Simulation summary

PBEsol on HSE06 geometries run on (001) silicon with Hf0.5Zr0.5O2 over an interlayer of SiO2, model's 24 O atoms bonded to two Si in the amorphous SiO2 on the channel's upper face in a stack (remark: atoms' shifts narrowly missed their lab check; one small model of the interface) finished: mean initial-state O 1s binding energy relative to its average within the amorphous SiO2 film on the top face of the channel = -0.01 eV, minimum initial-state O 1s core-level shift relative to the mean binding energy inside the amorphous SiO2 on the top surface of the channel = -0.23 eV, highest O 1s binding energy shift neglecting final-state effects, measured from the average line inside the amorphous SiO2 atop the channel = 0.38 eV
PBE0-D3(BJ)//ωB97X-D3(BJ) run on gas-phase dissociative ionization e⁻ + Ni(MeCp)F → NiF⁺ + MeCp + 2 e⁻ (remark: not checked against measurements) finished: Eth (thermochemical, 0 K) = 12.74 eV
HSE06-D3//r2SCAN+rVV10 run on COS adsorbed on Cl-terminated Si(100)-(2×1) with one Cl per dimer atom, 0.85 intact molecules per nm² (remark: not checked against measurements) finished: adsorbate binding energy Eb (more negative = stronger binding) = -0.20 eV
optB86b-vdW on r2SCAN geometries run on NiSi (nickel monosilicide) in Pnma, Li_i (remark: not checked against measurements) finished: E_sol(Li) vs. bulk Li = 1.48 eV